{"formula": "Mn guest atoms at the symmetric (11-24)[1-100] tilt boundary of hcp Ru", "case": "dopant on Ru site, 1.55 dopant atoms/nm²", "xc": "PBEsol + Landauer transport", "remark": "the same calculation in r2SCAN missed its lab check on pure metals' clean boundaries; what a magnetic solute adds depends strongly on the functional; may not be converged", "specific resistance of the spin-up channel [fΩ m²]": 1.39, "specific resistance of the spin-down channel [fΩ m²]": 1.44}